H/Si0.5Ge0.5(100)-(2×1) (1 H per dimer atom) + HCl (3.3 nm⁻²), recoil ejection of SiHCl from the surface, outward momentum normal to the surface imparted to the entire SiHCl moiety, attached via 2 Si–Ge bonds with its Si lying 3.49 Å beneath the topmost atom, 1.22 nm² simulation cell, 0 K by r2SCAN meta-GGA -> mean length of its Si-Ge bonds to the surface before the kick 2.35 Å, intragroup Si-H bond length before the kick 1.49 Å, intragroup Si-Cl bond length before the kick 2.06 Å, net Bader charge on the group before the kick 0.16 e